Simulation summary

compound	space group	system	method	remark	result
Co(0001) (clean)	-	band of the Mo-O stretch of O bonded to two Co and Mo (one mode per cell) at the reacting site after the step MoO2Cl2 → MoO2Cl* + Cl*, A_cell = 0.8 nm²	r2SCAN+rVV10	the product may have lower forms	average length of the stretching bonds 1.848 Å; bond-parallel Cartesian force constant k∥ between the two bonded atoms 19.6 eV/Å²
Si₀.₇₅Ge₀.₂₅(001)-(2×1) with all other surface sites capped by H	-	band of the antisymmetric Si-H stretch of SiH3 bonded to Si (4 modes per cell) at the reacting site after the step Si2H6(g) → SiH3* + SiH3* (at the two atoms of one dimer (bare Si and bare Si)), A_cell = 2.4 nm²	PBEsol	not checked against measurements; the product may have lower forms	infrared band strength per cell for out-of-plane polarisation 14 km/mol
Rh(111) (clean)	-	band of the rock of CH2 bonded to C and Zn (one mode per cell) at the reacting site after the step ZnEt2 → ZnEt* + Et*, A_cell = 1.0 nm²	r2SCAN+rVV10	not checked against measurements; the product may have lower forms	infrared band strength per cell for out-of-plane polarisation 0.4 km/mol
HfO₂ (hafnium oxide)	Pca2₁, No. 29	fluorine–hydrogen defect pair (F_O–Hᵢ), charge -1, spin 1/2, on the O site with 3 Hf at a mean 2.10 Å, about C1 symmetry, nucleus: Hf with 6 O at 2.10 to 2.41 Å, 1 F at 2.13 Å and 1 H at 2.19 Å, 3.52 Å from the atom with the most spin	HSE06	hardly checked against measurements for such a metal; this charge is never the stable one; the electron may be partly the host's own; the orbital term is left out, and may be large; the isotropic part lacks core polarization	A_iso(¹⁷⁷Hf) 71.9 MHz; axial part (A∥ − A_iso)/2 of the ¹⁷⁷Hf hyperfine tensor 6.75 MHz
Ge(GeH₃)(OH)₂-GeH₃ + HF reaction in water (Ge-Ge cleavage, Ge cluster model)	-	1 further explicit water, etchant at 1 mol/L, an alternative to the lowest path found, direct path with no adduct	LC-ωPBE-D3(BJ)/SMD//B3LYP-D4	this method missed its lab check; ωB97M-V's barriers for Ge and SiGe are far above those from measured etch rates	Δ‡G at 25 °C (greatest increase from the reactants or any preceding local minimum) 199.6 kJ mol⁻¹
CH3C(CH2)CH3 adsorbed on Al-terminated θ-CuAl2(001) precovered with 2.7 (Cp) per nm²	-	1.83 nm² cell	optB88-vdW//rev-vdW-DF2	the same calculation in rev-vdW-DF2 missed its lab check on clean surfaces; the clean surface's cell may differ in width; it binds differently on the clean surface	adsorption energy relative to that on the clean surface (positive = destabilized) 0.38 eV
titanium segregated at the Rh(111)∥TiN(001) coincidence interface	-	one impurity atom per 1.00 nm², near-coincidence match of 16:11 surface cells, in-plane rotation 4.3°, misfit accommodated by straining TiN 2.4% and -0.8%	PBEsol	the same calculation in r2SCAN missed its lab check; an idealized interface, with no sites tried inside the TiN	solute-induced change in the work of separation per solute atom in the Rice-Wang model, solute on the TiN side after fracture (negative = embrittling) 4.72 eV
Si(100)-(2×1)-H phase with all dimers doubly occupied as H–Si–Si–H	-	band of the bend of CH bonded to two C and Si (mixed with the C-C stretch of CH bonded to two C; the 2nd highest in wavenumber of 3 such; one mode per cell) at the reacting site after the step Si-H* + CoCp2 → Si-C5H5* + CoH(C5H5), A_cell = 1.2 nm²	PBEsol	the product may have lower forms	ω_harm 975 1/cm
a-In-Zn-O (cation ratio In:Zn = 2:1)	-	In atom (bonded to 6 O; 3.60 Å from the defect) at interstitial H (charge -1; as H on metal; nearest metals In at 1.9 Å, In at 1.9 Å, In at 2.5 Å, In at 3.1 Å and In at 3.4 Å)	HSE06 on r2SCAN geometries	such values missed their lab check, which had only other elements; a learned potential made the glass; the structure isn't a minimum in HSE06; usually not the lowest form at this charge; includes a lasting rearrangement of the glass; the sign means little, as η is near 1	QCC C_Q for In-115 -165 MHz
reaction Ir(CH2CHCHCH2)(Cp)* → Ir(cyclo[CCHCHCHCH])(CH2CHCHCH2)* + H* on Ir(111) precovered with 1.9 (Cp) per nm²	-	lateral cell area: 1.61 nm²	r2SCAN+rVV10//rev-vdW-DF2	the same calculation in rev-vdW-DF2 missed its lab check on clean surfaces' barriers; the layer has a lower arrangement that the search missed; any barrier to entering the layer is left out	apparent activation barrier, referenced to the gas-phase reactant -0.87 eV
Ge	Fd3̄m, No. 227	ordered Zn-for-Ge substitution (1 per 16 Ge sites), F4̄3m Ge₁₅Zn cell, zero net charge, [111] tensile loading, transverse and shear stresses relaxed	r2SCAN	-	volumetric strain at a tensile strain of 15% 9.9 %; volumetric strain at a tensile strain of 17.5% 11.9 %; volumetric strain at a tensile strain of 20% 13.7 %; volumetric strain at a tensile strain of 22.5% 15.2 %
single Mn atom adsorbed on Al(111) at a biaxial strain of −1.5%	-	-	transition-state theory on r2SCAN+rVV10	not checked against measurements; only a scale, as the barrier is under 3 kT	rate constant k_hop(25 °C) per path, easiest direction 6.2e+11 s⁻¹; rate constant k_hop(100 °C) per path, easiest direction 8.1e+11 s⁻¹; rate constant k_hop(250 °C) per path, easiest direction 1.1e+12 s⁻¹; rate constant k_hop(400 °C) per path, easiest direction 1.3e+12 s⁻¹
Si(001) with an overlayer of HfO₂	-	O atom (bonded to 1 Si at 1.59 Å and 1 Hf at 2.08 Å with an angle of 143°; 3.4 Å from the defect's centre; 1.0 Å into the amorphous HfO2 from the interface) at a Si dangling bond (backed by two Si and one O) with P in place of the Si (charge -2; 0.4 Å into the Si from the interface) in a stack	HSE06 ΔSCF	atoms' shifts narrowly missed their lab check; one small model of the interface; includes a wider rearrangement of the stack	ΔBE(O 1s) vs. the interior mean of defect-free amorphous HfO₂ -0.96 eV
α-cristobalite SiO2(101) with 4.9 F per nm²	-	one impact of a neutral 25 eV Ar atom, incident along the normal, aimed at a point 0.1 Å from the highest Si atom, on a line that passes 0.72 Å from F 1.3 Å above the top and 0.10 Å from Si 0.1 Å below the top, slab at 0 K, depths below the host's highest atom, negative above it	r2SCAN molecular dynamics	one trajectory, not a mean	projectile kinetic energy Ek at time 68.2 fs 1.63 eV; projectile kinetic energy Ek at time 111.5 fs 1.88 eV; projectile kinetic energy Ek at time 155.4 fs 1.77 eV; projectile kinetic energy Ek at time 176.4 fs 1.82 eV; projectile kinetic energy Ek at time 219.1 fs 1.85 eV
hydroxylated bixbyite In2O3(111), with 3.4 bridging OH per nm²	-	surface In atom (bonded to 5 O; 1.5 Å below the adsorbate-free surface's top heavy atom) beside the adsorbed product of the step O-H* + Si2Cl6 → O-Si(SiCl3)Cl2* + HCl (SiCl3 = trichlorosilyl), coverage 0.56 per nm²	HSE06 ΔSCF on r2SCAN+rVV10 geometries	its lab check passed, but had no case like this; its calibration, in a metal, may not carry over; the product may have lower forms	BE(In 3d5/2) relative to E_vac of the surface prior to adsorption (single-line experimental calibration) 448.79 eV
trivalent Ge center back-bonded to two Ge atoms and one O atom near the Ge(001)/SiO₂ interface	-	0.6 Å into the Ge from interface 1, total charge 0, reaction: Ge• + HCl → Ge-Cl + H	LC-ωPBE	one path at one site in one model; an end point may not be fully relaxed; may include a change elsewhere in the stack; not checked against measurements	asymptotic reaction energy (separated reactants to separated products) 1.61 eV